First-principles data

hexagonal MgAlB₄ (P6/mmm), Sn_{Al}, 1 out of 4
functional: revTPSS
mean density of states in a window of roughly ±0.4 eV centred on E_F: 0.099 states/eV per atom